Computed values

DFT-r2SCAN predicts that orthorhombic ZnSr2O3 (Immm) has a lowest Γ-point phonon frequency excluding acoustic modes (imaginary reported as negative) of -68.33 cm⁻¹.